First-principles data

P2 Sn1 (space group P21/m) was studied in r2SCAN+D3(BJ) (remark: doubtful: it includes the strain energy of another functional's geometry), where its formation energy per atom equals 0.1 eV per atom.

Within GFN1-xTB (tight binding), GeSi5C5Sn (space group P3m1) (+1.2% biaxial strain in the (0001) plane) is found to have an electronic DOS in a window of about ±0.4 eV centered on the Fermi energy of 0.259 states/eV per atom.

ordered W0.5Mo0.5SSe (space group P-6m2) ((0001) plane strained biaxially by -0.5%) was studied in PBE+D3(BJ), where its out-of-plane strain normal to (0001) equals 0.183 %.

Pb3ZrTi2O9 (space group Pm) (+1.5% shear strain between [100] and [010]) was studied in r2SCAN, where its mean distance to the closest neighbouring atom equals 2.017 Å, its shortest Zr–neighbor distance in the first coordination shell equals 1.968 Å and its longest Zr–neighbour distance in the first coordination sphere equals 2.411 Å.

Within r2SCAN, ordered GaSe0.5S0.5 (space group P63mc) ((0001) plane strained biaxially by +0.75%) is found to have a directionally averaged hole effective mass (harmonic mean) of 0.350 m_e.

Within PET-OMat-S (machine-learned potential), Al2 As1 Ga1 N2 (space group P3m1) is found to have a frequency of the lowest Γ-point optical mode (negative values denote imaginary frequencies) of 111.0 cm⁻¹.

Co2 Eu1 Ge2 (space group I4/mmm) was studied in PBE, where its magnetic moment equals 1.4 μ_B/atom.

Within PBE+D3(BJ), ordered MoS1.5Te0.5 (space group Imm2) (ε_[100] = -1.6%, uniaxial) (remark: doubtful: the gap is so narrow that the bands may be inverted) is found to have a directionally averaged hole effective mass (harmonic mean) of 1.480 m_e.